Simulation summary

formula  space group  case  theory  remark  substitution energy E_sub [eV]
LiLuC2O6  R-3  Zn substituting for Li, 1 in 4  r2SCAN+D4  -  4.82
Nb13Pd3  Amm2, no. 38  Hf at the Nb position (Hf_{Nb}) (site 5 of 7), 1 of 26 replaced  PBEsol  -  -0.07
HfSnS2Te2  P-3m1, no. 164  I at the S position (I_{S}), 1 of 8 replaced  PET-MAD-S 1.6 (machine-learned potential)  doubtful: it includes the strain energy of another functional's geometry  0.38
Ga3Al2N2As3  Cm, no. 8  Be at the Al position (Be_{Al}) (next to 2 N), 1 of 8 replaced  r2SCAN  doubtful: it includes the strain energy of another functional's geometry  1.20
RbAu3Si  R3, no. 146  As at the Si position (As_{Si}), 1 of 7 replaced  BLYP+D3  doubtful: it includes the strain energy of another functional's geometry  0.53
CaB2GeO6  R-3  Cr substituting for Ge, 1 in 4  r2SCAN+rVV10  -  -0.35
triclinic CaGe2O5  -  H at the O position (H_{O}) (site 1 of 5), 1 of 20 replaced  WC  doubtful: it includes the strain energy of another functional's geometry  3.70
ScTaFe4  F-43m, no. 216  Zr at the Ta position (Zr_{Ta}), 1 of 4 replaced  PBEsol  -  -0.40
Co2Pt3Ni4  C2/m  Ag substituting for Pt (next to 3 Co, 7 Ni and 2 Pt), 1 in 12  PBEsol  -  1.08
In6N4PAs  P3m1, no. 156  O at the N position (O_{N}) (site 3 of 4), 1 of 12 replaced  LDA  doubtful: it includes the strain energy of another functional's geometry  -2.23
A15 Ti3Ir  Pm-3n  Re substituting for Ir, 1 in 8  OFR2  doubtful: it includes the strain energy of another functional's geometry  1.75
BaSrAgSb  F-43m, no. 216  Bi at the Sb position (Bi_{Sb}), 1 of 8 replaced  r2SCAN  -  0.30
wurtzite MgTe  -  Hf at the Mg position (Hf_{Mg}), 1 of 18 replaced  LDA  doubtful: it includes the strain energy of another functional's geometry  3.32
NbCo3Al2  P4/mmm, no. 123  Cd at the Al position (Cd_{Al}), 1 of 8 replaced  PET-OMAD-S (machine-learned potential)  -  2.57
TiNb2Mo3  P4/mmm, no. 123  Cr at the Nb position (Cr_{Nb}), 1 of 8 replaced  HSE06  doubtful: it includes the strain energy of another functional's geometry  1.61
Hf4NiSi  I422  Au substituting for Ni, 1 in 4  r2SCAN  -  0.01
α-NiMoO4  -  Fe at the Ni position (Fe_{Ni}) (site 2 of 2), 1 of 4 replaced  PBEsol  -  -0.61
NbIr  Pmma, no. 51  Zr at the Nb position (Zr_{Nb}) (site 1 of 2), 1 of 12 replaced  r2SCAN+SOC  -  -0.24
MgPbF6  R-3, no. 148  Sn at the Pb position (Sn_{Pb}), 1 of 4 replaced  AM05  doubtful: it includes the strain energy of another functional's geometry  -3.04
Co2FeSi  Fm-3m  Sb substituting for Co, 1 in 16  N12  doubtful: it includes the strain energy of another functional's geometry  3.65
naquite (FeSi)  -  Mo at the Si position (Mo_{Si}), 1 of 16 replaced  r2SCAN+rVV10  doubtful: the cells may be in different spin or electronic states, so their differences needn't come from the stated change  1.65
Ba2AuO2Cl  R-3m, no. 166  I at the Cl position (I_{Cl}), 1 of 7 replaced  PBEsol  -  1.08
SnGe5  P63mc, no. 186  P at the Ge position (P_{Ge}) (site 4 of 5), 1 of 40 replaced  LDA  doubtful: it includes the strain energy of another functional's geometry  0.41
hexagonal close-packed Al  -  substitutional Sn impurity (Sn_{Al}), 1 of 48 replaced  PBEsol  doubtful  0.67